When C28H28Br2Cd2N4O10 (P-1, #2) is calculated with r2SCAN+rVV10, the C 2p orbital occupancy per atom is 2.7, the centre of gravity of the occupied C 2p states with respect to the top of the valence band is -5.05 eV, the O 2p orbital occupancy per atom is 4.8, the centre of gravity of the occupied O 2p states with respect to the top of the valence band is -3.47 eV, the Br 4p orbital occupancy per atom is 5.1 and the centre of gravity of the occupied Br 4p states with respect to the top of the valence band is -2.60 eV.

We ran r²SCAN on aluminum selenide (Cc, #9) and found that its Al 3p orbital occupancy per atom is 1.6, its Se 4p orbital occupancy per atom is 4.6 and its centre of gravity of the occupied Se 4p states with respect to the top of the valence band is -2.74 eV.

We ran r²SCAN on K2AgBiF6 (P2_1/c, #14) and found that its Bi 6p orbital occupancy per atom is 1.0, its centre of gravity of the occupied Bi 6p states with respect to the top of the valence band is -5.25 eV, its F 2p orbital occupancy per atom is 5.7 and its centre of gravity of the occupied F 2p states with respect to the top of the valence band is -3.88 eV.

When Ca3Al3P (P2_1/m, #11) is calculated with r²SCAN, the Al 3p orbital occupancy per atom is 2.5, the P 3p orbital occupancy per atom is 4.9 and the P 3p-band center vs. E_F (occupied states) is -2.44 eV.

When BiMg2O4 (Fd-3m, #227) is calculated with r²SCAN, the Bi 6s orbital occupancy per atom is 1.4, the Bi 6s-band center vs. E_F (occupied states) is -9.10 eV, the Bi 6p orbital occupancy per atom is 1.3, the Bi 6p-band center vs. E_F (occupied states) is -4.79 eV, the O 2p orbital occupancy per atom is 5.2 and the O 2p-band center vs. E_F (occupied states) is -3.31 eV.

When Pb2SnF8 (C2/m, #12) is calculated with r²SCAN, the Sn 5p orbital occupancy per atom is 0.7, the centre of gravity of the occupied Sn 5p states with respect to the top of the valence band is -4.35 eV, the F 2p orbital occupancy per atom is 5.6 and the centre of gravity of the occupied F 2p states with respect to the top of the valence band is -2.73 eV.

We ran r²SCAN on Ag2Zn4Ga (C2/m, #12) and found that its Ag 4d orbital occupancy per atom is 9.8, its Ag 4d-band center vs. E_F (occupied states) is -5.60 eV, its Zn 3d orbital occupancy per atom is 10, its Zn 3d-band center vs. E_F (occupied states) is -7.96 eV, its Ga 4s orbital occupancy per atom is 1.5 and its Ga 4s-band center vs. E_F (occupied states) is -7.34 eV.

We ran r²SCAN on ZrTi4 (I4/m, #87) and found that its Zr 4d orbital occupancy per atom is 3.5, its Zr 4d-band center vs. E_F (occupied states) is -1.45 eV, its Ti 3d orbital occupancy per atom is 2.9 and its Ti 3d-band center vs. E_F (occupied states) is -1.18 eV.

We ran r²SCAN on Zr3NiIr2ZnGa2 (Amm2, #38) and found that its Zn 3d orbital occupancy per atom is 9.9, its Zn 3d-band center vs. E_F (occupied states) is -7.10 eV, its Ga 4s orbital occupancy per atom is 1.2, its Ga 4s-band center vs. E_F (occupied states) is -6.88 eV, its Ga 4p orbital occupancy per atom is 2.4 and its Ga 4p-band center vs. E_F (occupied states) is -3.09 eV.

We ran r²SCAN on NaLiY2F8 (Cmcm, #63) and found that its Y 4d orbital occupancy per atom is 0.9, its centre of gravity of the occupied Y 4d states with respect to the top of the valence band is -2.02 eV, its F 2p orbital occupancy per atom is 5.6 and its centre of gravity of the occupied F 2p states with respect to the top of the valence band is -1.19 eV.

We ran r2SCAN+rVV10 on BiInBr6 (C2, #5) and found that its Br 4p orbital occupancy per atom is 5.3 and its centre of gravity of the occupied Br 4p states with respect to the top of the valence band is -1.57 eV.

We ran r2SCAN+rVV10 on CsK2BiI6 (R3, #146) and found that its Cs 5p orbital occupancy per atom is 6.0, its centre of gravity of the occupied Cs 5p states with respect to the top of the valence band is -7.11 eV, its K 3p orbital occupancy per atom is 6.0, its centre of gravity of the occupied K 3p states with respect to the top of the valence band is -12.43 eV, its Bi 6s orbital occupancy per atom is 2.0 and its centre of gravity of the occupied Bi 6s states with respect to the top of the valence band is -9.76 eV.